DFT results

Au₃CuSn₄ (#12), (001) plane strained biaxially by -1% by DFT (LDA) -> theoretical E_gap 0.00 eV
CdZnS2 (R3m) by DFT-PBEsol -> theoretical E_gap 1.26 eV